DFT (r2SCAN) predicts that Bi diffusion along the coincidence interface of Rh(111) with Al-terminated α-Al2O3(0001) (matched at 3:1 surface cells, rotated by 30°, Al2O3 strained by -2.2% and -2.2%) (remark: this method missed its lab check; an idealized interface; the cell's two interfaces act on each other across the thin layer) has a relative energy of substitutional Bi, referenced to the most stable Bi state there of 0.00 eV and a substitutional bismuth–rhodium vacancy pair energy relative to the most stable bismuth state there of 0.27 eV.
DFT (r2SCAN) predicts that Bi diffusion along the Σ5(310)[001] STGB in fcc Rh (remark: this method missed its lab check) has a relative energy of substitutional Bi, referenced to the most stable Bi state there of 0.00 eV, a substitutional bismuth–rhodium vacancy pair energy relative to the most stable bismuth state there of 0.46 eV and an energy of the Bi interstitial/interstitialcy relative to the lowest-energy Bi configuration there of 0.96 eV.